Computed values

## 2H-gold, (11-20) surface plane, slab thickness = 5.7 Å
GGA-PBEsol results
surface energy: 1.16 J/m2
measured: Au (fcc, Fm-3m): mean surface energy 1.4 J/m² (solid surface tension)

## La5PtZn4 (P4/mmm), (110) surface, 10.5 Å film
r²SCAN results
surface energy: 0.81 J/m2

## Pd2Au3CuSn6 (C2/m, no. 12), (110) surface plane, slab thickness = 4.1 Å
vdW-DF-C09 results
remark: doubtful: it includes the strain energy of another functional's geometry
surface energy: 1.03 J/m2

## Ni5As (C2/m, no. 12), (110) surface plane, slab thickness = 8.1 Å
LDA (VWN) results
remark: doubtful: it includes the strain energy of another functional's geometry
surface energy: 2.04 J/m2

## V3C (Cmcm, no. 63), (110) surface plane, slab thickness = 8.4 Å
LDA results
remark: doubtful: it includes the strain energy of another functional's geometry
surface energy: 3.80 J/m2

## Na5InS4 (P21/m, no. 11), (100) surface plane, slab thickness = 13.4 Å
r2SCAN+D3(BJ) results
surface energy: 0.56 J/m2

## AuO (C2/c), (001) surface, 10.2 Å film
r2SCAN+rVV10 results
remark: doubtful: it includes the strain energy of another functional's geometry
surface energy: 1.33 J/m2

## La8AuZn2 (C2/m, no. 12), (010) surface plane, slab thickness = 7.8 Å
PET-OMAD-S (machine-learned potential) results
surface energy: 0.64 J/m2

## Zr4TiIn5 (P4/mmm), (110) surface, 4.4 Å film
GGA-PBEsol results
surface energy: 1.46 J/m2

## Ti6CoCu (I4/mmm, no. 139), (100) surface plane, slab thickness = 10.5 Å
r²SCAN results
surface energy: 1.91 J/m2

## TaNb2Ru5 (Pbam, no. 55), (100) surface plane, slab thickness = 5.4 Å
LDA results
remark: doubtful: it includes the strain energy of another functional's geometry
surface energy: 3.30 J/m2

## layered perovskite strontium orthotitanate, (001) surface plane, slab thickness = 12.5 Å
GGA-PBEsol results
surface energy: 0.71 J/m2

## SrCa3Ge2 (Pmc21, no. 26), (110) surface plane, slab thickness = 4.3 Å
WC results
remark: doubtful: it includes the strain energy of another functional's geometry
surface energy: 0.88 J/m2

## La2AuP2O (C2/m), (110) surface, 11.9 Å film
r2SCAN+D3(BJ) results
surface energy: 1.40 J/m2

## TiNbGe (P-62m, no. 189), (10-10) surface plane, slab thickness = 11.9 Å
MACE-MPA-0 (machine-learned potential) results
surface energy: 2.13 J/m2

## cobalt phosphoselenide (P213, no. 198), (001) surface plane, slab thickness = 8.3 Å
GGA-PBEsol results
surface energy: 1.28 J/m2

## SrCuP (P-6m2, no. 187), (11-20) surface plane, slab thickness = 18.2 Å
PET-OMat-S (machine-learned potential) results
surface energy: 0.87 J/m2

## NiAg2Cu4 (I4mm, no. 107), (100) surface plane, slab thickness = 4.1 Å
HSE06 results
remark: doubtful: it includes the strain energy of another functional's geometry
surface energy: 1.17 J/m2

## ZrNb4Mn5 (P4/mmm), (110) surface, 6.5 Å film
r²SCAN results
remark: doubtful
surface energy: 1.98 J/m2

## D022 TaNi3 (I4/mmm), (100) surface, 7.2 Å film
GGA-PBEsol results
surface energy: 3.08 J/m2

## chromium aluminum carbide (R3m, no. 160), (11-20) surface plane, slab thickness = 8.4 Å
LDA results
remark: doubtful: it includes the strain energy of another functional's geometry
surface energy: 3.07 J/m2

## LaRuNiGa2 (P4/nmm, no. 129), (100) surface plane, slab thickness = 6.5 Å
r2SCAN+rVV10 results
surface energy: 1.61 J/m2

## scandium monoxide (R-3m, no. 166), (11-20) surface plane, slab thickness = 6.6 Å
HSE06 results
remark: doubtful: it includes the strain energy of another functional's geometry
surface energy: 1.07 J/m2

## ZrAg2In (Fm-3m, no. 225), (110) surface plane, slab thickness = 7.1 Å
HSE06 results
remark: doubtful: it includes the strain energy of another functional's geometry
surface energy: 1.25 J/m2